First-principles data

We ran DFT (r2SCAN) on Sn<sub>4</sub>Si<sub>2</sub>Ge<sub>5</sub>N [Amm2, #38] (large pair separation) and found that its average DOS within approximately ±0.4 eV of the Fermi level is 0.143 states/eV per atom.

We ran r²SCAN+SOC on a V<sub>Ge</sub><sup>0</sup> center (5-fold site) in ordered SrMg<sub>2</sub>Sn<sub>0.5</sub>Ge<sub>1.5</sub> [P-4m2, #115] (periodic cell with 30 atoms) and found that its average DOS within approximately ±0.4 eV of the Fermi level is 0.208 states/eV per atom.

We ran DFT (LDA) on a Cd<sub>Ga</sub> center (site 3 of 4) in CaNi<sub>4</sub>Ga<sub>8</sub> [C2/m, #12] (substitution level 1/16) and found that its average DOS within approximately ±0.4 eV of the Fermi level is 0.395 states/eV per atom.

When Ag3Zn2Al6 [R-3m] is calculated with r²SCAN+D3(BJ)-ATM, the average DOS within approximately ±0.4 eV of the Fermi level is 0.312 states/eV per atom.

We ran rVV10 on a V<sub>S</sub><sup>0</sup> center (site 2 of 4) in ordered PtSSe<sub>0.5</sub>Te<sub>0.5</sub> [Cm, #8] (periodic cell with 36 atoms) and found that its average DOS within approximately ±0.4 eV of the Fermi level is 0.326 states/eV per atom.

We ran DFT (PBEsol) on Sr<sub>4</sub>Cu<sub>3</sub>AgZn<sub>2</sub> [Cm, #8] and found that its average DOS within approximately ±0.4 eV of the Fermi level is 0.545 states/eV per atom, its isotropic shear modulus μ (Hill approximation) is 17.77 GPa, its Young's modulus (Voigt–Reuss–Hill average) is 46.12 GPa, its highest Gamma-point phonon wavenumber of the calculated cell is 223.9 cm⁻¹, its E<sub>mix</sub> (ref. Sr<sub>2</sub>Cu<sub>2</sub>Zn and Sr<sub>2</sub>Ag<sub>2</sub>Zn, both Immm) is 0.270 meV per atom and its Poisson's ratio (Voigt–Reuss–Hill average) is 0.298.

When Hf<sub>3</sub>Rh<sub>2</sub>In<sub>3</sub> [P31m, #157] is calculated with SCAN+rVV10, the average DOS within approximately ±0.4 eV of the Fermi level is 0.406 states/eV per atom.

We ran DFT (r2SCAN) on an Al<sub>Hf</sub><sup>0</sup> center (site 2 of 5) in MgHf<sub>12</sub>Al<sub>3</sub> [P4/mmm, #123] (periodic cell with 32 atoms) and found that its average DOS within approximately ±0.4 eV of the Fermi level is 0.769 states/eV per atom.

When a Se<sub>i</sub><sup>0</sup> center in La<sub>5</sub>Pb<sub>3</sub>Se [P6<sub>3</sub>/mcm, #193] (periodic cell with 36 atoms) is calculated with DFT (r2SCAN), the average DOS within approximately ±0.4 eV of the Fermi level is 0.594 states/eV per atom.

We ran DFT (PBEsol) on Sr3Al2SnGe [Imm2] and found that its average DOS within approximately ±0.4 eV of the Fermi level is 0.356 states/eV per atom.

We ran TM on a neutral Ir vacancy in MgScIrPt [P4mm] (32-atom cell) and found that its average DOS within approximately ±0.4 eV of the Fermi level is 0.309 states/eV per atom.

When a V<sub>Mg</sub><sup>0</sup> center in Mg<sub>2</sub>YCu<sub>9</sub> [C2/m, #12] (periodic cell with 36 atoms) is calculated with HSE12, the average DOS within approximately ±0.4 eV of the Fermi level is 0.298 states/eV per atom.

When Nb<sub>5</sub>Si<sub>3</sub> [P6<sub>3</sub>/mcm, #193] is calculated with optB88-vdW, the average DOS within approximately ±0.4 eV of the Fermi level is 0.723 states/eV per atom.

When Zr<sub>3</sub>Pd<sub>2</sub>Zn<sub>7</sub> [C2/m, #12] is calculated with HISS, the average DOS within approximately ±0.4 eV of the Fermi level is 0.650 states/eV per atom.

We ran r²SCAN+rVV10 on a Ni<sub>Cu</sub> center (site 2 of 3) in Y<sub>6</sub>CoCu<sub>5</sub> [C2/m, #12] (substitution level 1/10) and found that its average DOS within approximately ±0.4 eV of the Fermi level is 0.665 states/eV per atom.

We ran hybrid DFT (HSE06) on Bi2AlSe4 [Pbam, #55] and found that its average DOS within approximately ±0.4 eV of the Fermi level is 0.302 states/eV per atom.